Nb2RuPt (110) (P4/mmm), film thickness 4.0 Å
functional: DFT-LDA
remark: doubtful
electronic density of states near the Fermi level (within about 0.2 eV): 1.083 states/eV per atom

Fe2CoPd (P4/mmm)
functional: AM05
theoretical electronic band gap: 0.0 eV

Ru2SnSeS2 (010) (Pc), film thickness 18.1 Å
functional: DFT-LDA
workfunction: 4.4 eV

BiTeI (P3m1), sheet, 1 layer
functional: DFT-LDA
remark: doubtful
ionisation energy: 5.7 eV